Computed values

LAK run on ScGaAlN3 (space group Cmc2_1, no. 36), neutral Ga-on-Sc antisite, relative to the pure elements, supercell of 24 atoms (remark: doubtful: it includes the strain energy of another functional's geometry) finished: defect formation enthalpy ΔHf = 2.35 eV
r2SCAN+rVV10 run on Pd5Te (space group C2/m, no. 12), (1 1 0) facet, film 9.2 angstroms in thickness (remark: doubtful: it includes the strain energy of another functional's geometry) finished: γ_surf = 1.37 J/m²
DFT-HSE06 run on Mg2Cu3Ge (space group P6_3/mmc, no. 194), Ni atom occupying a Cu lattice site, 1/18 substitution finished: D(E) averaged from about 0.4 eV below to about 0.4 eV above EF = 0.174 states/eV per atom
DFT-HSE06 run on Rb2PoCl6 (space group I4/m), V substituting for Po, 1 in 4 finished: calculated gap between the highest occupied and lowest unoccupied levels = 2.118 eV, total magnetic moment per cell = 1 μ_B, maximum spin magnetic moment on a single atom = 1.030 μ_B